Calculations on the cubic SnNbCo2(110) surface [No. 225] (SnNbCo2 termination above SnNbCo2) with r2SCAN yield a Δz of surface Co (positive away from the slab center) of -0.17 angstrom, a Δz of surface Nb (positive away from the slab center) of -0.11 angstrom and a Δz of surface Sn (positive away from the slab center) of 0.30 angstrom.
With r2SCAN, we obtain for the (001) surface of monoclinic GaAlO3 [C2/m] (ending in O over Al) a Δz of surface O (positive away from the slab center) of -0.15 angstrom.
Calculations on the tetragonal AuRh4Mg5(001) surface [No. 123] (half a plane of Au termination above Mg) with r2SCAN yield a Δz of surface Au (positive away from the slab center) of -0.17 angstrom.
Calculations on the (001) surface of CuGa4AlTe8 [P-42m] (ending in half a plane of Cu over 2 Te) with r2SCAN+rVV10 yield a Δz of surface Cu (positive away from the slab center) of -1.20 angstrom.
Calculations on the monoclinic RuSc2Si2(20-1) surface [No. 12] (Sc termination above Si) with r2SCAN yield a Δz of surface Sc (positive away from the slab center) of -0.21 angstrom.
Calculations on the monoclinic Ti3Zn2O8(100) surface [No. 12] (Zn termination above 4 O) with r2SCAN yield a Δz of surface Zn (positive away from the slab center) of -0.41 angstrom.
With r2SCAN, we obtain for the (001) surface of SrPtZn [Pnma] (ending in Sr over Pt) a Δz of surface Sr (positive away from the slab center) of 0.10 angstrom.
With r2SCAN, we obtain for the (100) surface of rock-salt GaTe [Fm-3m] (ending in GaTe over GaTe) a Δz of surface Ga (positive away from the slab center) of -0.02 angstrom and a Δz of surface Te (positive away from the slab center) of 0.35 angstrom.
With r2SCAN, we obtain for the tetragonal Au2SrGe2(101) surface [No. 139] (half a plane of Sr termination above Au) a Δz of surface Sr (positive away from the slab center) of -0.24 angstrom.
Calculations on a (01-12) slab of rhombohedral barium hexafluorogermanate (BaGeF6) [No. 166] (F termination above 2 F) with r2SCAN yield a Δz of surface F (positive away from the slab center) of -0.03 angstrom.
With r2SCAN, we obtain for the cubic distrontium silicide(110) surface [No. 225] (half a plane of Sr2Si termination above Sr2Si) a Δz of surface Sr (positive away from the slab center) of -0.09 angstrom and a Δz of surface Si (positive away from the slab center) of -0.22 angstrom.
With r2SCAN, we obtain for the (110) surface of NiGe2 [Cmce] (ending in Ge over Ni) a Δz of surface Ge (positive away from the slab center) of 0.06 angstrom.
Calculations on the trigonal Sn2Zn2SrBa(0001) surface [No. 164] (half a plane of Ba termination above ZnSn) with r2SCAN yield a Δz of surface Ba (positive away from the slab center) of -0.44 angstrom.
With r2SCAN, we obtain for the orthorhombic ZnIr3Ca3(001) surface [No. 63] (half a plane of Zn termination above Ir) a Δz of surface Zn (positive away from the slab center) of -0.17 angstrom.
Calculations on the tetragonal RhTi2(001) surface [No. 139] (half a plane of Rh termination above Ti) with r2SCAN yield a Δz of surface Rh (positive away from the slab center) of -0.28 angstrom.
Calculations on the C14 Cr2Ti(10-11) surface [No. 194] (half a plane of Cr termination above TiCr) with r2SCAN yield a Δz of surface Cr (positive away from the slab center) of -0.20 angstrom.
Calculations on a (010) slab of monoclinic aluminum niobate (AlNbO4) [No. 13] (2 O termination above Al) with r2SCAN yield a Δz of surface O (positive away from the slab center) of 0.01 angstrom.
Calculations on the fluorite plutonium dioxide(331) surface (O termination above Pu) with r2SCAN yield a Δz of surface O (positive away from the slab center) of -0.08 angstrom.
With r2SCAN, we obtain for the (011) surface of Ag3SeF2 [Immm] (ending in half a plane of Ag over F) a Δz of surface Ag (positive away from the slab center) of -0.79 angstrom.
Calculations on the rhombohedral Ni9Mg2La(01-12) surface [No. 166] (3 Ni termination above Mg) with r2SCAN yield a Δz of surface Ni (positive away from the slab center) of -0.12 angstrom.
Calculations on the triclinic Pb2K6O5(12-2) surface [No. 2] (O termination above K6Pb2O4) with r2SCAN yield a Δz of surface O (positive away from the slab center) of -0.29 angstrom.
With r2SCAN, we obtain for the monoclinic Mo3W2V2(010) surface [No. 12] (Mo3W2V2 termination above Mo3W2V2) a Δz of surface Mo (positive away from the slab center) of -0.06 angstrom, a Δz of surface V (positive away from the slab center) of -0.11 angstrom and a Δz of surface W (positive away from the slab center) of -0.06 angstrom.
With r2SCAN, we obtain for the tetragonal Pd2TbSi2(101) surface [No. 139] (half a plane of Tb termination above Pd) a Δz of surface Tb (positive away from the slab center) of -0.35 angstrom.
With r2SCAN+rVV10, we obtain for the TlSe-type GaInTe2(110) surface (half a plane of In termination above Te) a Δz of surface In (positive away from the slab center) of -0.40 angstrom.
With r2SCAN+rVV10, we obtain for the monoclinic La6P2Se3S(001) surface [No. 12] (half a plane of S termination above La) a Δz of surface S (positive away from the slab center) of -0.16 angstrom.
With r2SCAN, we obtain for the tetragonal Cu3Mn(101) surface [No. 139] (half a plane of Cu termination above Cu and Mn) a Δz of surface Cu (positive away from the slab center) of -0.18 angstrom.
Calculations on the hexagonal PtLa2As2(10-10) surface [No. 194] (As (out of La2As) termination above 2 La (out of La2As) and Pt2As2) with r2SCAN+rVV10 yield a Δz of surface As (positive away from the slab center) of -0.14 angstrom.
Calculations on the (11-20) surface of Rb3Sc2Cl9 [R-3c] (ending in Rb2Cl2 over RbCl) with r2SCAN+rVV10 yield a Δz of surface Cl (positive away from the slab center) of -0.01 angstrom and a Δz of surface Rb (positive away from the slab center) of -0.36 angstrom.
With r2SCAN+U, we obtain for the monoclinic WInO4(11-1) surface [No. 14] (O termination above O and In2W2O4) a Δz of surface O (positive away from the slab center) of 0.07 angstrom.
With r2SCAN+rVV10, we obtain for the (010) surface of In2SiS3 [P-1] (ending in In over InS2) a Δz of surface In (positive away from the slab center) of -0.11 angstrom.
Calculations on the hexagonal Ga3Sc5(0001) surface [No. 193] (half a plane of Sc termination above Sc3Ga3) with r2SCAN yield a Δz of surface Sc (positive away from the slab center) of -0.08 angstrom.
With r2SCAN, we obtain for the trigonal Ni7Co2(10-11) surface [No. 162] (CoNi2 termination above 3 Ni) a Δz of surface Ni (positive away from the slab center) of -0.12 angstrom and a Δz of surface Co (positive away from the slab center) of -0.14 angstrom.